Calculated properties

tetragonal Ag2 Al1 Ti1 [No. 123]; r2SCAN; net moment: 0.31 μB/atom
orthorhombic Cu3 Pd3 V2 [No. 69]; HSE06; net moment: 0.69 μB/atom
rhombohedral S3 Se3 Sn1 Zr2 [No. 146]; rev-vdW-DF2; energy of formation: -1.11 eV/atom
rhombohedral Co4 Ir1 Ni2 [No. 160], biaxially strained by -2% in the (0001) plane; PET-OMat-S (machine-learned potential); volume: 11.3 Å³/atom
rhombohedral Te3 Ti2 [No. 148], biaxially strained by -1.5% in the (101̄0) plane; PET-OMat-S (machine-learned potential); energy relative to the unstrained cell: 3.409 meV/atom; mean in-plane stress, positive in tension: -1.450 GPa
2H-germanium, biaxially strained by +1.5% in the (112̄0) plane; HSE06; calculated smallest direct gap: 0.335 eV; energy relative to the unstrained cell: 5.853 meV/atom; mean in-plane stress, positive in tension: 3.080 GPa
Al4ZrTiO10 [Amm2]; SevenNet-l3i5 (machine-learned potential) (remark: without LO-TO splitting); top optical phonon: 843 cm-1
hexagonal Al2 Sr1 [No. 191], with the lattice vectors of SrGa₂; PBEsol; elastic constant C13: 35.93 GPa; elastic constant C33: 65.82 GPa; elastic constant C44: 33.56 GPa; Poisson's ratio (Hill average): 0.279; longitudinal speed of sound in a polycrystal: 5.723 km/s; transverse speed of sound in a polycrystal: 3.170 km/s